Q: What does r2SCAN give for LaIrO3 (Cmcm)?
A: The computed band gap is 1.01 eV.